1. wurtzite-type Al$_{0.67}$Sc$_{0.33}$N doped with beryllium on 8.33% of the cation sites and oxygen on 8.33% of the anion sites, fully relaxed Al$_{28}$Sc$_{16}$Be$_{4}$N$_{44}$O$_{4}$ supercell, one special quasi-random structure: r2SCAN+rVV10 effective coordination number (ECN) of Al 4.0, mean bond length around Al 1.898 Å, effective coordination number (ECN) of Sc 4.1, mean bond length around Sc 2.074 Å, effective coordination number (ECN) of Be 2.9, mean bond length around Be 1.706 Å
2. clean Cu(111) surface, reaction MoOF4 → MoOF3* + F*, A = 0.88 nm², P = 10 Pa: transition-state theory on optB88-vdW//r2SCAN+rVV10 (remark: r2SCAN+rVV10 missed its lab check on sticking probabilities; the saddle may be that of another motion) E$_{a}$(from adsorbed state, 250 °C) in the Arrhenius rate law 0.78 eV, log10 of the rate constant from the adsorbed state in s⁻¹ at 250 °C 5.1, log10 of the backward rate constant (s⁻¹) at 250 °C 11.2, log10(r$_{fwd}$ / s⁻¹) per site at 250 °C, reverse reaction neglected -0.6
3. amorphous In-Zn-O with In:Zn = 1:1, O atom (bonded to 2 In and 1 Zn; to 2 In and 2 Zn without the defect; 3.84 Å from the defect) at an O vacancy (charge +2; the missing O was bonded to 3 In; nearest metals In at 1.9 Å, In at 2.1 Å, In at 2.6 Å, Zn at 2.9 Å and Zn at 3.3 Å): r2SCAN meta-GGA (remark: such values missed their lab check; a learned potential made the glass) NQCC C_Q for ¹⁷O 4.37 MHz, quadrupolar asymmetry 0.56
4. perovskite-phase SrSnO$_{3}$, film with -2% biaxial strain in the (111) plane, P21/c symmetry, pseudocubic frame with a ≤ b ≤ c, single-domain state at constant strain and 0 K: DFT (PBEsol) (remark: not checked against measurements) out-of-plane differential permittivity averaged over fields from −1 to +1 MV/cm 16.7, out-of-plane induced polarization at 1 MV/cm 1.39 μC cm⁻², stored energy density at an out-of-plane field of 1 MV/cm 0.69 J/cm³
5. F-terminated rutile TiO$_{2}$(110) with terminal and bridging fluorine densities of 5.2 and 5.2 nm⁻², respectively, etch step *TiF + *O + HF(g) + HF(g) → *TiF-F + *O-H + HF(g) (HF splitting its H-F bond over TiF and O, with a second HF as the proton's relay), 1.15 nm² surface cell: ωB97M-V//r2SCAN+rVV10 (remark: not checked against measurements; sensitive to the slab's thickness; the surface is metastable, as it has a lower form) activation energy from the adsorbed state 1.49 eV, saddle-point energy relative to the separated reactants 0.85 eV, reverse activation barrier relative to the adsorbed products 0.46 eV
6. Nb in Im-3m, Ta on Nb's site: PBEsol + defect scattering theory (remark: spin-orbit coupling would change it) residual resistivity per atomic percent in the dilute limit 0.144 μΩ cm per at.%
7. Si$_{4}$O$_{5}$N$_{2}$-covered Si(001), O atom (bonded to 2 Si at 1.62 to 1.64 Å with an angle of 131°; 0.2 Å from the defect's centre; 3.2 Å into the amorphous Si4O5N2 from the interface) at an N vacancy (charge -1; 3.0 Å into the amorphous Si4O5N2 from the interface) in a stack: r2SCAN ΔSCF on HSE06 geometries (remark: atoms' shifts narrowly missed their lab check; one small model of the interface; atoms move off their sites) O 1s chemical shift from the average binding energy in the bulk-like region of the amorphous Si$_{4}$O$_{5}$N$_{2}$ in the absence of the defect -0.88 eV
8. bare Co(0001), C atom (in C7H10Pt; bonded to 3 H and C) of reacted Pt(MeCp)Me3 (split into C7H10Pt (on Co) and 2 × CH3 (on Co)), coverage 1.19 per nm²: r2SCAN on r2SCAN+rVV10 geometries (remark: other products may be lower; the hole is probably overscreened in this small cell; a charge-transfer final state, so the main line may lie higher) net Bader charge of the core-ionized carbon atom, core-hole charge included -1.10 e, change in adsorbate Bader electron population from the ground state to the core-hole state (overestimates electron transfer) 0.87
9. monoclinic HfO2 in P21/c, Al on Hf's site next to interstitial H, charge -2, atom: Hf with 7 O at 2.07 to 2.32 Å and 1 H at 2.12 Å, 2.1 Å from the defect: PBEsol ΔSCF on r2SCAN geometries (remark: such values missed their lab check, which had only other elements; the frozen core may make Hf's shifts 10 to 20% too large) Hf 4f BE shift vs. pristine crystal -0.67 eV
10. amorphous In-Zn-O with In:Zn = 5:1, O atom (bonded to 4 In; 3.99 Å from the defect) at an O vacancy (charge 0; the missing O was bonded to 4 In; nearest metals In at 2.0 Å, In at 2.1 Å, In at 2.3 Å, In at 2.4 Å and In at 3.5 Å): r2SCAN meta-GGA (remark: not checked against measurements; a learned potential made the glass; it may ionize in a larger cell; with the core hole its sign may differ) ΔE$_{B}$(O 1s, initial state) with respect to the pristine-film O average 0.43 eV, initial-state contribution to the O 1s binding energy shift, referenced to the same atom with no defect present -0.08 eV
11. Ba$_{3}$Li$_{4}$Sb$_{4}$ in Immm, r2SCAN-relaxed structure, a < b < c: r2SCAN meta-GGA (remark: without dispersion, so weakly bound layers or chains may lie too far apart; its Fermi surface is small, so slight doping could change this greatly; it has a gap, or nearly one, in some functional, so may be no metal) ballistic conductance per unit area across the (111) plane 0.0182 ×10¹⁵ S/m²
12. rutile-based superlattice of TiO$_{2}$ and SiO$_{2}$ layered parallel to the (001) plane, 1 and 1 cation planes in turn, stress-free, space group Cmmm: HSE06 on r2SCAN+rVV10 geometries (remark: not checked against measurements) computed bandgap 2.70 eV
13. amorphous SiO2 with 4.1 OH per nm², reaction O-H* + MoCl5 → O-MoCl4* + HCl at a full inhibitor layer of trimethoxy(propyl)silane (bound by Si(nPr)(OMe)3 + H* → SiC5H13O2* + CH4O; 2.8 per nm²), 1.45 nm² cell, gas at 10 Pa: transition-state theory on HSE06-D3(BJ)//r2SCAN+rVV10 (remark: not checked against measurements; a higher saddle may lie on the way; one patch of a glass that a learned potential made; the slab has a lower form; with estimated vibrations) log10 of the net turnover frequency in s⁻¹ at 250 °C, neglecting competing reactions -25.2, log10 of the net turnover frequency in s⁻¹ at 400 °C, neglecting competing reactions -19.8, log10 of the net turnover frequency in s⁻¹ at 550 °C, neglecting competing reactions -16.2
14. gas-phase reaction SiMe3(NSi2H6) → SiMe3 + NSi2H6, NSi2H6: disilylamido: ωB97M-V//PBE0-D3(BJ) (remark: not checked against measurements) BDE at 298 K 492.7 kJ/mol, reaction Gibbs free energy at 298 K and 1 bar 433 kJ/mol, reaction Gibbs free energy at 500 K and 1 bar 394 kJ/mol, reaction Gibbs free energy at 700 K and 1 bar 355 kJ/mol
15. gas-phase reaction Zn(C5Me5)2 → Zn(C5Me5) + C5Me5: ωB97M(2)//PBE0-D3(BJ) (remark: not checked against measurements) BDE at 298 K 240.5 kJ/mol
16. B3 AlAs, Be-on-Al substitution, q = -1, defect density 1×10²⁰ cm⁻³, without phonon-carrier scattering: r2SCAN + T-matrix and Boltzmann transport (remark: this method missed its lab check on dopants that give free carriers; the defect's scattering is probably a little low) lattice thermal conductivity κ$_{L}$ at 200 K 117 W/m·K, lattice thermal conductivity κ$_{L}$ at 400 K 56.4 W/m·K, lattice thermal conductivity κ$_{L}$ at 600 K 35.6 W/m·K
17. amorphous InGaZnO$_{4}$ generated with a cooling rate of 270 K/ps, H atom (of a hydroxyl; nearest O at 1.014 and 1.64 Å; its O has Ga at 1.92 Å (which has 4 O), Ga at 2.12 Å (5 O), Zn at 2.28 Å (5 O)) at interstitial H (charge -1; as a hydroxyl; nearest metals Ga at 2.5 Å, Ga at 2.6 Å, Zn at 2.6 Å, In at 2.7 Å and Ga at 2.8 Å): r2SCAN meta-GGA (remark: such values missed their lab check, which had only other elements; a learned potential made the glass; it may ionize in a larger cell; metals trap two of the electrons, and in HSE06 such forms are almost never as stable as charge +1; includes a lasting rearrangement of the glass) quadrupolar coupling C_Q(²H) 0.164 MHz, quadrupolar asymmetry 0.08
18. SrTiO$_{3}$-based perovskite alloy with 1 Mg on the Ti sublattice and 2 La on the Sr sublattice per 4 formula units, most stable configuration found, fully relaxed, P1 symmetry, pseudocubic a ≤ b ≤ c, clamped single-domain values at 0 K: DFT (PBEsol) (remark: the same calculation in r2SCAN+rVV10 missed its lab check; the cell is polar, so this may be a frozen ferroelectric's response; omits the quantum motion that keeps real SrTiO3 non-polar) orientationally averaged static dielectric constant 90.1, a-axis static dielectric constant 151, static permittivity in the b direction 59.5, static k value in the c direction 60.3
19. AlMe2Cl adsorbed on Si(100)-(2×1), with one Cl on each dimer atom, coverage 0.85 per nm², reacted: split into AlCH3Cl2 (with Cl from the surface, unbound) and CH3 (on Si), 1 Al-C bond opened: r2SCAN+rVV10 (remark: not checked against measurements; counts from the monomer, though the vapour can be largely dimers; other products may be lower) adsorption energy of the reacted state relative to the gas-phase molecule (negative if exothermic) -1.24 eV
20. Mo on Pt's site in free-standing monolayer 1T-PtSe2: rev-vdW-DF2 (remark: a lower bound, as the guest's own compounds aren't counted; not checked against measurements) neutral defect formation energy (Pt-rich, Mo from bcc Mo) 0.94 eV, neutral defect formation energy (Se-rich, Mo from bcc Mo) 0.06 eV
21. the reaction BH* → B* + H* on Mo(110) precovered with 8.9 Cl per nm², 1.12 nm² cell: optB88-vdW//rev-vdW-DF2 (remark: not checked against measurements; the surface itself rearranges; the layer rearranges into a higher form than its reference, and a lower one may exist; an adsorbed atom has sunk below the surface) ΔE of reaction with adsorbates at infinite separation 0.28 eV
22. antipolar orthorhombic (Pbca) Hf$_{0.5}$Zr$_{0.5}$O$_{2}$ doped with 6.25 cat.% Sc, charge-compensated by oxygen vacancies on 1.56% of the O sites, on a (111) polar-phase template at -2% epitaxial strain, in its own energetically favored orientation, one Hf$_{15}$Zr$_{15}$Sc$_{2}$O$_{63}$ quasirandom configuration: DFT-LDA (remark: not checked against measurements) relative energy (polar Pca2_1 film = 0) -16.6 meV per formula unit
23. gas-phase abstraction Pt(MeCp)(CH3)3 + Cl → Pt(MeCp)(CH2)(CH3)2 + HCl: ωB97X-D3(BJ) Hirshfeld charge of Pt in the first product 0.49 e, new Cl–H bond length in the second product 1.28 Å, MBO(Cl–H) for the new bond in the second product 0.99, Hirshfeld partial charge q(Cl) in the second product -0.13 e
24. AlPt in P2$_{1}$3, Cl-on-Al substitution: RPBE + defect scattering theory (remark: not checked against measurements; only the initial slope, as a whole at.% may add far less) residual resistivity per atomic percent in the dilute limit 120 μΩ cm per at.%
25. alpha-Al$_{2}$O$_{3}$, H–vacancy defect pair ($\mathrm{H_{i}}$–$\mathrm{V_{Al}}$), charge -1, spin 1/2, about C1 symmetry, nucleus: Al with 6 O at 1.85 to 1.97 Å, 3.99 Å from the atom with the most spin: PBEsol on HSE06 geometries ²⁷Al nuclear quadrupole coupling constant (NQCC) 2.34 MHz, spin density integrated over the atom's Voronoi cell 0.006 electrons
26. unsupported (100) nanosheet comprising 6 cationic layers of antipolar Pbca-Hf$_{0.5}$Zr$_{0.5}$O$_{2}$, orientation given in the axes of a 10.0 × 5.2 × 5.1 Å cell, Hf planes alternating with Zr planes, 3 H$_{2}$O per surface, in-plane cell area 27 Å²: r2SCAN+rVV10 (remark: not checked against measurements; some molecules are loosely bound and turn easily; sensitive to the arrangement of H) absolute value of the vacuum-level discontinuity across the film 1.38 eV, ionization energy shift with respect to the bare film (referenced to the bulk band edge, average of both faces) -0.66 eV
27. amorphous indium gallium zinc oxide with an atomic ratio of In:Ga:Zn = 2:1:1, O atom (bonded to 4 In at 2.07 to 2.33 Å), defect-free, melt-quenched sample 6: LAK on r2SCAN geometries (remark: such values missed their lab check; a learned potential made the glass; the sign means little, as η is near 1) NQCC C_Q for ¹⁷O -2.44 MHz
28. the gas-phase dissociation LaCp3⁻ → LaCp2 + Cp⁻: ωB97M-V//ωB97X-D3(BJ) (remark: not checked against measurements) ΔE of dissociation at 0 K 2.97 eV
29. amorphous Si$_{3}$N$_{4}$ with surface densities of 4.3 NH$_{2}$ and 4.3 NH per nm², butanoic acid adsorbed, 1.16 nm² supercell: transition-state theory on rev-vdW-DF2//r2SCAN+rVV10 (remark: not checked against measurements; one patch of a glass that a learned potential made; the slab has a lower form) activation energy of non-dissociative desorption at 250 °C (Arrhenius) 0.96 eV, base-10 logarithm of the rate constant for desorption of the intact molecule in s⁻¹ at 150 °C 6.8, base-10 logarithm of the rate constant for desorption of the intact molecule in s⁻¹ at 250 °C 9.0, base-10 logarithm of the rate constant for desorption of the intact molecule in s⁻¹ at 350 °C 10.4, base-10 logarithm of the rate constant for desorption of the intact molecule in s⁻¹ at 450 °C 11.5
30. epitaxial Al$_{0.25}$Ga$_{0.75}$N on GaN(0001) with no misfit strain relaxation, N atom (bonded to 3 Ga at 1.99 Å and 2 Al at 2.02 to 2.29 Å; 5.0 Å from the defect's centre; 4.0 Å into the Al0.25Ga0.75N from the interface at the N face (000-1) of GaN) at an N vacancy (charge +3; 0.9 Å into the GaN from the interface at the N face (000-1) of GaN) in a stack: r2SCAN ΔSCF on HSE06 geometries (remark: atoms' shifts narrowly missed their lab check; one small model of the interface; the alloy is an ordered stand-in) E$_{B}$(N 1s, with defect) − E$_{B}$(N 1s, same atom without defect) 1.28 eV
31. 2×1-reconstructed Si(001), otherwise H-terminated, reaction GeH4(g) → GeH3* + H* (dissociative adsorption; GeH3 goes to the Ge atom and H to the Si atom) at the two atoms of one dimer (bare Si and bare Ge), 2.36 nm² surface cell: rev-vdW-DF2//r2SCAN+rVV10 (remark: r2SCAN+rVV10 missed its lab check on barriers) activation energy from the adsorbed state 0.42 eV, ΔE$_{TS}$ with reactants at infinite separation as reference 0.06 eV, reverse barrier height E$_{b}$,rev 2.05 eV
32. intermediate in the aqueous cleavage of the Ge-F bond of [GeF5-F]²⁻ by water, 3 further explicit waters, in pure water, dissociative path; at this point: with the bond broken and nothing in its place: B3LYP-D4/C-PCM (remark: continuum solvation is poor at so high a charge) distance between the central Ge and the leaving F 4.659 Å